DFT results

With PBEsol, we obtain for SrAgF4 (I4/mcm) (cell parameters taken from CaAgF4) a lowest optical phonon at the zone centre (negative if imaginary) of 67.07 cm⁻¹.
With HSE06, we obtain for Heusler alloy TiRu2Ge (sheared by +5.4% between the [110] and [001] axes) a lowest optical phonon at the zone centre (negative if imaginary) of 187.2 cm⁻¹.
With PBEsol, we obtain for TaNi5 (P-62m) a lowest optical phonon at the zone centre (negative if imaginary) of 142.9 cm⁻¹.
With PBEsol, we obtain for In3GaAl2As6 (P3m1) a lowest optical phonon at the zone centre (negative if imaginary) of 29.98 cm⁻¹.
With SevenNet-0 (machine-learned potential), we obtain for cubic iron(II,III) oxide (+1.5% axial strain in the [001] direction) a lowest optical phonon at the zone centre (negative if imaginary) of -435.5 cm⁻¹.
With vdW-DF-cx, we obtain for IrPt2Al2 (P-3m1) a lowest optical phonon at the zone centre (negative if imaginary) of 114.0 cm⁻¹.
With HSE06, we obtain for ZrNbGa2Sb2 (P4mm) a lowest optical phonon at the zone centre (negative if imaginary) of 79.94 cm⁻¹.
With HSEsol, we obtain for BaIrSnO6 (P312) (remark: not the ground state) a lowest optical phonon at the zone centre (negative if imaginary) of 90.50 cm⁻¹.
With PET-OMat-S (machine-learned potential), we obtain for TaTi3Sb2P2 (P3m1) a lowest optical phonon at the zone centre (negative if imaginary) of 86.47 cm⁻¹.
Calculations on Sr2ScO3H (I4mm) (cell parameters taken from Sr2AlO3H) with PBEsol yield a lowest optical phonon at the zone centre (negative if imaginary) of 125.1 cm⁻¹, a mean electronic relative permittivity of 4.314, a long-wavelength refractive index (mean over directions) of 2.077 and a birefringence (extraordinary less ordinary index) of -0.037.
With r2SCAN, we obtain for ordered Cd0.75Zn0.25S0.75Te0.25 (Pm) (+0.5% isotropic strain within the (010) plane) a lowest optical phonon at the zone centre (negative if imaginary) of 42.67 cm⁻¹.
With PBEsol, we obtain for CaCdBr2 (R-3m) a lowest optical phonon at the zone centre (negative if imaginary) of 14.65 cm⁻¹, a mean electronic relative permittivity of 4.642, a long-wavelength refractive index (mean over directions) of 2.155 and a birefringence (extraordinary less ordinary index) of -0.280.
With r2SCAN, we obtain for Ga2AlAs3 (Pmm2) a lowest optical phonon at the zone centre (negative if imaginary) of 60.14 cm⁻¹, a mean lattice thermal conductivity at 300 K of 33.06 W/(m K) and a mean lattice thermal conductivity at 300 K with a single isotope of each element of 33.63 W/(m K).
Calculations on Al4AsSb3 (P-4m2) (+1% uniaxial strain along [100]) with PBEsol yield a lowest optical phonon at the zone centre (negative if imaginary) of 55.56 cm⁻¹, a mean lattice thermal conductivity at 300 K of 26.34 W/(m K), a lattice thermal conductivity across the c axis at 300 K of 28.46 W/(m K), a lattice thermal conductivity along the c axis at 300 K of 22.10 W/(m K) and a mean lattice thermal conductivity at 300 K with a single isotope of each element of 26.77 W/(m K).
With SevenNet-l3i5+D3(BJ) (machine-learned potential), we obtain for Cd2Sn2As2BiSb (C2) (+2.4% uniaxial deformation along [100], cell otherwise fixed) a lowest optical phonon at the zone centre (negative if imaginary) of 31.52 cm⁻¹.
Calculations on Heusler ScPd2In (Fm-3m) with HISS yield a lowest optical phonon at the zone centre (negative if imaginary) of 92.22 cm⁻¹.